Calculated properties

* W(110)-(2×1)-O surface, 0.5 ML O in threefold hollows, band of the symmetric N-C stretch of CH3 bonded to N (one mode per cell) at the reacting site after the step SiMe3(NMe2) → SiMe3* + NMe2*, computational cell 1.1 nm² in area: r²SCAN+rVV10 (remark: not checked against measurements; the product may have lower forms) IR intensity per cell with the field normal to the surface 14 km/mol
* Si(110)-H surface with 9.6 nm⁻² of additional adsorbed H on top of one H per top Si atom, removal of one surface atom as SiH3(g), periodic surface cell, 1.25 nm² in area: HSE06//r²SCAN+rVV10 (remark: not checked against measurements; a rebuilt layer, which a real surface needn't reach; an upper bound) lowest removal energy found among the sites, with any ligands supplied by the surface 2.74 eV
* addition of one electron and one H⁺ to [TiOF(H2O)4]⁺ to give [TiF(OH)(H2O)4]⁺ in aqueous solution: r²SCAN-D4/SMD//B3LYP-D4 with 12 explicit outer waters (remark: the method's mean absolute error on like measurements is 0.30 V) E⁰ vs. standard hydrogen electrode -0.37 V
* amorphous indium gallium oxide with an atomic In:Ga ratio of 1:5, O atom (bonded to 1 In and 2 Ga at 1.83 to 2.18 Å), defect-free quenched configuration #3: DFT (r2SCAN) (remark: such values missed their lab check; a learned potential made the glass) ¹⁷O C_Q 5.93 MHz, asymmetry parameter η of the electric field gradient tensor 0.58
* aqueous GaCl2(H2O)-OGa(OH)2(H2O) + HF reaction (Ga–O cleavage, Ga2O3 cluster model), 3 additional explicit water molecules, 1 M etchant, pathway in which the metal first binds the incoming group: ωB97M-V/C-PCM//B3LYP-D4 (remark: this method missed its lab check; the metal has fewer neighbors than in many solids, so may react far more easily than its film; the metal may hold too few waters; ωB97M-V's barriers on metals are below measured ones; forms with a further bridge, which can be much lower, were left out) Gibbs free energy barrier at 25 °C (largest rise from the reactants or any preceding minimum) 16.7 kJ/mol, log10(k_Eyring/s⁻¹) per bond at 25 °C with 1 mol/L etchant 9.9
* reaction Rh(EtCp)(cod)* → Rh(cyclo[C(CHCH3)CHCHCHCH])(cod)* + H* on Rh(211) precovered with 7.9 NH per nm², 1.78 nm² cell, cod: 1,5-cyclooctadiene: harmonic transition-state theory on RPBE//rev-vdW-DF2 (remark: any barrier to entering the layer is left out; may be too fast, as any rise to the separated fragments isn't counted) common logarithm of the reaction probability per surface collision from the gas phase at 300 °C, layer blocking not included -15.6
* protolytic ligand substitution of Ti(CH3)Cl3(g) with CH3CH(CH3)OH(g) that produces Ti(CH3CH(CH3)O)(CH3)Cl2(g) and releases HCl(g): transition-state theory with Eckart tunneling on CCSD(T)//ωB97X-D3(BJ) (remark: the same calculation in ωB97M-V missed its lab check on rates; its basis overbinds saddles with such heavy atoms, so the barrier is probably too low) log10 of the bimolecular rate constant in cm³/(molecule·s) at 100 °C (high-pressure limit) -16.9, log10 of the bimolecular rate constant in cm³/(molecule·s) at 200 °C (high-pressure limit) -16.7, log10 of the bimolecular rate constant in cm³/(molecule·s) at 300 °C (high-pressure limit) -16.5, log10 of the bimolecular rate constant in cm³/(molecule·s) at 400 °C (high-pressure limit) -16.3
* CH2 adsorbed on Ru(0001) precovered with 1.3 dmbd per nm², 1.59 nm² cell, dmbd: 2,3-dimethylbutadiene: RPBE//rev-vdW-DF2 (remark: the same calculation in rev-vdW-DF2 missed its lab check on clean surfaces) formation energy with CH4(g) and H2(g) as reference states 0.96 eV
* rhombohedral perovskite AlLaO3, Mg replacing Al (MgAl), total spin moment of 2 μB in the +1 charge state and 1 μB in the 0 charge state: hybrid DFT (HSE06) (remark: the carrier changes its orbital on the way; from an extrapolated curve; such barriers missed their lab check, and real ones can be far lower) classical activation energy for hole capture at charge 0, from the CC diagram 0.15 eV, Marcus hole-capture barrier, q = 0 0.17 eV
* elementary step SiH2I2* → SiH2I* + I* on RuSi(110) (CsCl structure, Ru/Si termination) precovered with 14.4 Si nm⁻², slab area 0.97 × 10⁻¹⁴ cm² per cell: harmonic transition-state theory on RPBE//rev-vdW-DF2 (remark: the reactant is unbound in this method, so this means little) log₁₀ of the forward rate constant k_f (s⁻¹) at 200 °C 3.3, log₁₀ of the forward rate constant k_f (s⁻¹) at 300 °C 4.9, log₁₀ of the forward rate constant k_f (s⁻¹) at 400 °C 6.1
* rutile-structured TiO2 with Ti-site co-substitution of 2 Mg and 4 Sb per 12-f.u. supercell, lowest arrangement found, stress-free, space group Pmmn, the ideal rutile cell's axes a ≤ b: DFT (LDA) (remark: the same calculation in r2SCAN+rVV10 missed its lab check; undoped rutile TiO2 comes out much too soft) soft TO mode frequency for E ∥ a 65 1/cm, frequency of the soft mode polarized along b 65 1/cm, polar soft-mode frequency ω_SM along c 170 1/cm, relative contribution of the soft mode to the lattice dielectric constant along a 0.18, proportion of the ionic dielectric response along b arising from the soft phonon 0.18, soft-mode dielectric strength normalised to the sum over all polar phonons (E ∥ c) 0.14
* initially bare MgO(100), then modified (O replaced by 2 F: 11.4 per nm²), recoil ejection of O from the surface, kick along the outward normal to the O atom, which has 4 O-Mg bonds to the surface and lies 2.09 Å below the highest atom, 1.41 nm² cell at 0 K: DFT (r2SCAN) (remark: not checked against measurements) energy cost of removing a neutral oxygen atom with all atomic positions fixed 9.77 eV
* Ni(CH2CHCH2)2 + O2 + CH3OH thermal ALD of Ni on an Ni(111) substrate, reactants dosed in the order listed, doses: 10 Pa for 2 s then 100 Pa for 10 s then 100 Pa for 10 s, with 5 s purges: a mean-field microkinetic model on rev-vdW-DF2 (worse than guessing on published processes) (remark: this model missed its lab check; may miss an oxide, with no Hubbard U; the model has no sink for the precursor's carbon, so any that stays limits growth; no sign that the precursor is stable; saturation is unsure, as dense layers rebuild the surface; rests on which adsorbates are assumed to crowd each other; the precursor may go on decomposing, so the real window may end far lower; the film may be impure; by-products leave only because the model's crowding weakens their binding) upper bound of the ALD temperature window, 50–400 °C scan 250 °C
* hydroxylated w-ZnO(0001) with a bridging OH coverage of 5.6 nm⁻², Sn atom (in C4H13N2OSn; bonded to 2 N and O, and to 2 O of the surface) of the adsorbed product of the step O-Sn(NMe2)3* + H2O → O-Sn(NMe2)2(OH)* + HNMe2 (earlier: Sn(NMe2)4 binds at O-H and loses NMe2 as HNMe2), coverage = 0.92/nm2: r²SCAN+rVV10 (remark: the slab has an unscreened polarization field; the product may have lower forms) d_min(Sn–N) 2.03 Å, longest Sn-N bond distance 2.26 Å, bonded Sn–O distance 2.18 Å, minimum adsorbate–substrate bond length d(Sn–O) 1.94 Å, max. Sn-O bond length (adsorbate-substrate) 2.07 Å, z − z(top heavy atom of the adsorbate-free surface) 1.2 Å
* amorphous Ga2O3, O atom (bonded to 3 Ga; 2.90 Å from the defect) at an O vacancy (charge 0; the missing O was bonded to 3 Ga; nearest metals Ga at 1.4 Å, Ga at 1.7 Å, Ga at 2.3 Å, Ga at 3.0 Å and Ga at 3.6 Å): HSE06 on r²SCAN geometries (remark: such values missed their lab check; a learned potential made the glass) ¹⁷O C_Q 5.57 MHz
* amorphous indium gallium zinc oxide with an atomic ratio of In:Ga:Zn = 3:2:1, O atom (neighbours In at 2.08 Å (which has 5 O), In at 2.16 Å (5 O), In at 2.34 Å (6 O); 2.19 Å from the defect) at an O vacancy holding two H (charge 0; as two H on metals; the missing O was bonded to 2 In, 1 Ga and 1 Zn; nearest metals Zn at 1.7 Å, Ga at 2.0 Å, In at 2.8 Å, In at 2.8 Å and In at 3.2 Å): DFT (r2SCAN) (remark: such values missed their lab check; a learned potential made the glass; includes a lasting rearrangement of the glass) ¹⁷O C_Q 4.49 MHz, asymmetry parameter η of the electric field gradient tensor 0.89
* amorphous ZrSiO4, reaction Zr-O + NH3 → Zr-NH2 + H-O of one molecule with one Zr-O bond, at one 1.98 Å bond picked for a low transition state, with the attacked Zr bonded to 6 O, and the leaving O to 2 Zr at an angle of 103° to the bond: transition-state theory on r²SCAN+rVV10 (remark: not checked against measurements; a learned potential made the glass; other bonds change too; may be several orders of magnitude too high; the search is unsure in glasses with a metal; the attacked bond doesn't fully break; no tunnelling or back reaction) base-10 logarithm of the unimolecular rate constant in s⁻¹ for reaction of the pre-reactive complex at 25 °C -6.7, log₁₀ k_eff (effective rate per bond in s⁻¹, equilibrium with 1 bar gas, 25 °C) -6.7
* transition state of the gas-phase protolysis Ni(EtCp)2 + HCOOH → Ni(EtCp)(HCOO) + EtCpH, triplet path; EtCpH: 1-ethylcyclopentadiene: ωB97X-D3(BJ) incipient H–C bond distance 1.41 Å, Mayer bond order of the developing hydrogen–carbon bond 0.46
* w-ZnO with 4.17% Hf and 4.17% compensating vacancies on the cation sublattice, cell and ions relaxed to zero stress, single Zn44Hf2O48 SQS cell: DFT (r2SCAN) (remark: the same calculation in HSE06 missed its lab check) computed bandgap energy (counting any defect levels) 1.04 eV
* gaseous CuCp(PMe3), name: (cyclopentadienyl)(trimethylphosphine)copper: G0W0@ωB97X-D3(BJ)//ωB97X-D3(BJ) (remark: not checked against measurements) IE of occupied level 7, numbered from the top with degenerate levels merged 12.5 eV, IE of occupied level 8, numbered from the top with degenerate levels merged 12.8 eV, IE of occupied level 9, numbered from the top with degenerate levels merged 14.2 eV, IE of occupied level 10, numbered from the top with degenerate levels merged 14.6 eV, IE of occupied level 11, numbered from the top with degenerate levels merged 15.4 eV, IE of occupied level 12, numbered from the top with degenerate levels merged 15.8 eV
* a 2-atom In cluster on TiN(111), with a full layer of NH in the places of the next N, lowest form found, unreacted with the surface: r²SCAN+rVV10 (remark: this method missed its lab check; an idealized termination) island binding energy per atom with respect to well-separated adatoms (> 0 if bound) -0.12 eV, dissociation energy for loss of one atom as an isolated adatom -0.24 eV, E_b = (E_slab + n E_atom − E_cluster/slab)/n 1.89 eV
* hydroxylated anatase TiO2(001), with 4.7 terminal OH per nm², O atom (bonded to C, and to Ti of the surface) of intact adsorbed EtCOOH, coverage 0.78 per nm²: PBEsol ΔSCF on r²SCAN+rVV10 geometries (remark: not checked against measurements; the real surface's full reconstruction is left out) gas-phase-referenced O 1s CLS (EtCOOH, O bonded to C) -0.40 eV
* ZrHfO4 (space group P-1), Co at an interstitial site (Co_i), ordered phase of the alloy: DD-RSH-CAM (remark: a lower state may be missing; less sure for a partly filled d or f shell; this method missed its lab check) (3+/2+) thermodynamic transition level above the valence band edge 1.40 eV, (3+/2+) thermodynamic transition level below the conduction band edge 5.13 eV, (2+/+) thermodynamic transition level above the valence band edge 4.37 eV, (2+/+) thermodynamic transition level below the conduction band edge 2.15 eV
* P-site-doped GaP (F-43m) with 3.9×10²⁰ Ge atoms per cm³ (1.56% of that sublattice), periodic neutral impurities, r2SCAN lattice of the undoped host, spin-orbit coupling neglected: TASK on r²SCAN geometries (remark: not checked against measurements) energy of the L-point electron valley measured from the conduction-band edge, without doping 0.232 eV, change with doping in the height of the L valley above the conduction band edge 0.000 eV, Γ-valley offset from the conduction band edge in the undoped material 0.797 eV, Δ(E_Γ − E_c) of the Γ conduction valley on doping -0.018 eV